| Formula | Symmetry | Case | Functional | Remark | Result | experiment |
|---|---|---|---|---|---|---|
| (711)-oriented Na2Tl5Ag3Mg2Hg2S14 surface | C2/m | - | DFT-r2SCAN | - | IP 5.2 eV | - |
| Na3NbSe4 | Fdd2 | (110) surface | r2SCAN+rVV10 | - | IP 4.7 eV | - |
| K3Pd8Hg | R3m | - | DFT-r2SCAN | - | mass per unit volume 8.16 g cm⁻³; cohesive energy per atom 3.06 eV atom⁻¹; density of states at the Fermi energy 0.715 per eV per atom | - |
| YSc3Hf5Ge8Se24 | Cm | - | r2SCAN+D4 | - | shear modulus 24 GPa; elastic modulus 57 GPa | - |
| Ti3V2Si3 | P63/mcm | (21-30) surface | DFT-r2SCAN | - | γ_surf 2.6 J m⁻² | - |
| Pd3Pb3Bi4 | P4/m | - | DFT-r2SCAN | - | magnetic moment 0.0 Bohr magnetons per atom | - |
| RhPdBi6 | Pmmn | - | DFT-r2SCAN | - | volume 29 Å^3/atom | - |
| Hf2Si2SbSe | P4/nmm | - | DFT-r2SCAN | - | average surface energy of the equilibrium crystal shape 0.57 J m⁻²; percentage area of the main crystallographic form in the equilibrium habit 70 %; flatness of the minimum-surface-energy crystal shape 4.69; equilibrium crystal shape (ECS) elongation 1; sphericity of the equilibrium crystal shape 0.64; 5 nm particle formation energy -0.679 eV atom⁻¹ | - |
| (001)-oriented Ta2MoHg surface | P4/nmm | - | DFT-PBEsol | - | γ_surf 0.7 J m⁻² | - |
| Co2WN3 | Imm2 | - | DFT-r2SCAN | - | magnetic moment 0.0 Bohr magnetons per atom | - |
| (001)-oriented PdCu6Au5 surface | P4/mmm | - | DFT-r2SCAN | - | γ_surf 1.0 J m⁻² | - |
| Cu6Al19Se32 | P-4 | (101) surface | DFT-r2SCAN | - | γ_surf 0.6 J m⁻² | - |
| K2CaOsO6 | Fm-3m | - | DFT-r2SCAN | - | magnetic moment 0.0 Bohr magnetons per atom | - |
| OsPd11Au4Sn16 | C2/m | - | DFT-r2SCAN | - | shear modulus 34 GPa; elastic modulus 93 GPa | - |
| Pt6InGa5 | P6/mmm | - | DFT-r2SCAN | - | magnetic moment 0.0 Bohr magnetons per atom | - |
| SrLaAsTe | R3m | - | r2SCAN+rVV10 | - | bulk modulus 50 GPa | - |
| FeCo47Si23B | P1 | - | DFT-r2SCAN | - | bulk modulus 225 GPa | - |
| InSnS2Cl | Pnma | - | r2SCAN+rVV10 | - | E_hull (compound itself excluded from the hull) 23 meV atom⁻¹ | - |
| Ba3ZnO4 | R-3c | K_{Ba} defect | r2SCAN, against HSE06's band edges | - | depth ΔE of the deepest defect level from the closer of E_c and E_v 0.59 eV; dopant acceptor ionisation energy from the valence-band edge 0.59 eV | - |
| Li3GdN2 | Ia-3 | - | DFT-r2SCAN | - | bulk modulus 83 GPa | - |
| CuAl2O3(OH) | P21/m | - | r2SCAN+D4 | - | shear modulus 79 GPa; elastic modulus 204 GPa | - |
| HfTi2N2 | Immm | - | DFT-r2SCAN | - | mass per unit volume 8.16 g cm⁻³; E_hull (compound itself excluded from the hull) -17 meV atom⁻¹; cohesive energy per atom 6.74 eV atom⁻¹; density of states at the Fermi energy 0.40 per eV per atom | - |
| Ni2IrGa3 | Cmmm | (041) surface, no spin | DFT-r2SCAN | - | γ_surf 1.6 J m⁻² | - |
| Li7Nb9O18 | Cm | - | DFT-r2SCAN | - | average surface energy of the equilibrium crystal shape 0.74 J m⁻²; percentage area of the main crystallographic form in the equilibrium habit 70 %; flatness of the minimum-surface-energy crystal shape 4.38; equilibrium crystal shape (ECS) elongation 1; sphericity of the equilibrium crystal shape 0.64; 5 nm particle formation energy -2.500 eV atom⁻¹ | - |
| Ni | Fm-3m | - | DFT-r2SCAN | - | ΔH_f 0.0 eV atom⁻¹ | - |
| (3-1-21)-oriented Ir4SnSb3 surface | R3 | - | DFT-r2SCAN | perhaps lowered by a distortion | γ_surf 1.0 J m⁻² | - |
| NaScS2 | R-3m | - | r2SCAN+rVV10 | - | ΔH_f -2.0 eV atom⁻¹ | - |
| Ba3Zr3O8 | P4/mmm | - | DFT-r2SCAN | - | volume 16 Å^3/atom | - |
| Y5Au2Bi | I4/mcm | neutral V_{Bi} defect, in the bismuth-rich limit | r2SCAN+rVV10 | - | E_form 3.7 eV | - |
| Ti3PtN | Pm-3m | - | DFT-r2SCAN | - | volume 14 Å^3/atom | - |
| (0001)-oriented NaPtGa2 surface | P-3m1 | - | r2SCAN+rVV10 | - | E_vac − E_F 1.9 eV | - |
| In2O3 | P-3m1 | NM calculation | r2SCAN+rVV10 | - | mass per unit volume 6.65 g cm⁻³; cohesive energy per atom 4.41 eV atom⁻¹; density of states at the Fermi energy 0.023 per eV per atom | In2O3 (Ia-3): cohesive energy = 4.46 eV per atom (heats of formation); In2O3 (cubic, Ia-3): density = 7.18 g/cm³ (298 K) |